Calculated properties

At the DFT-PBE level, RhPtPb4 (Cmme) (+2% uniaxial strain along [100]) shows a lattice constant a of 6.017 Å, a lattice constant b of 9.751 Å, a lattice constant c of 9.759 Å, a density of 13.07 g/cm³, a mean distance to the nearest neighbour of 2.959 Å and a shortest distance from Pt to its first shell of neighbours of 2.991 Å.

At the DFT-PBE level, AgBa2InO4 (P4/mmm, No. 123) shows a lattice constant a of 4.201 Å, a lattice constant c of 8.688 Å, a density of 6.079 g/cm³ and a mean distance to the nearest neighbour of 2.259 Å.

At the DFT (r2SCAN) level, CoGa4Th (Cmcm, No. 63) shows a lattice constant a of 4.139 Å, a lattice constant b of 15.61 Å, a lattice constant c of 6.556 Å, a density of 8.938 g/cm³, a mean distance to the nearest neighbour of 2.554 Å and a shortest distance from Ga to its first shell of neighbours of 2.312 Å.

According to DFT-PBE, AsIn4P3 (P-43m, No. 215) has a lattice constant a of 6.013 Å, a density of 4.789 g/cm³ and a mean distance to the nearest neighbour of 2.597 Å.

According to DFT-PBE, Al2GeSiY2 (C2/m, No. 12) ((100)-plane biaxial strain: +3%) has a lattice constant a of 15.62 Å, a lattice constant b of 4.157 Å, a lattice constant c of 10.71 Å, a density of 4.357 g/cm³, a mean distance to the nearest neighbour of 2.821 Å and a shortest distance from Si to its first shell of neighbours of 2.722 Å.

At the PBE+U level, LiNi2O8P2 (P2_1/c, No. 14) shows a lattice constant a of 4.765 Å, a lattice constant b of 10.11 Å, a lattice constant c of 7.433 Å and a β of the conventional cell of 128.4 °.

At the DFT-PBE level, rhombohedral Al4C3 (R-3m) shows a lattice constant a of 3.356 Å, a lattice constant c of 25.13 Å, a density of 2.926 g/cm³, a mean distance to the nearest neighbour of 1.976 Å, a shortest distance from C to its first shell of neighbours of 1.930 Å and a longest distance from C to its first shell of neighbours of 2.181 Å. When it is measured, a = 3.33, c = 24.89 Å (9R, X-ray diffraction) and the density is 2.95 g/cm³ (hexagonal, 298 K).

According to DFT-PBEsol, beta-MnO2 (P4_2/mnm, No. 136) has a lattice constant a of 4.389 Å, a lattice constant c of 2.846 Å, a density of 5.267 g/cm³ and a mean distance to the nearest neighbour of 1.874 Å. In experiments on it, a = 4.388, c = 2.865 Å (pyrolusite, 298 K, X-ray diffraction) and the density is 5.03 g/cm³ (pyrolusite, 298 K).

According to DFT-PBE, CdGeHfO6Zn (R3, No. 146) has a lattice constant a of 5.344 Å, a lattice constant c of 13.83 Å, a density of 7.643 g/cm³, a mean distance to the nearest neighbour of 1.986 Å, a shortest distance from O to its first shell of neighbours of 1.926 Å and a longest distance from O to its first shell of neighbours of 2.178 Å.

At the DFT-PBEsol level, CdMg2O4Zn (P4/mmm, No. 123) shows a lattice constant a of 4.402 Å, a lattice constant c of 4.402 Å, a density of 5.654 g/cm³, a mean distance to the nearest neighbour of 2.201 Å, a shortest distance from Mg to its first shell of neighbours of 2.201 Å and a longest distance from Mg to its first shell of neighbours of 2.201 Å.

According to DFT (LDA), GeSn2Te3 (P-3m1, No. 164) (ε_[1-100] = -1.2%, uniaxial) has a lattice constant a of 4.239 Å, a lattice constant c of 10.79 Å, a density of 6.796 g/cm³, a mean distance to the nearest neighbour of 3.016 Å, a shortest distance from Te to its first shell of neighbours of 2.941 Å and a longest distance from Te to its first shell of neighbours of 3.102 Å.

At the DFT-PBE level, N4Nb2TaV (R3m, No. 160) shows a lattice constant a of 3.085 Å, a lattice constant c of 30.07 Å, a density of 9.524 g/cm³, a mean distance to the nearest neighbour of 2.160 Å, a shortest distance from V to its first shell of neighbours of 2.076 Å and a longest distance from V to its first shell of neighbours of 2.162 Å.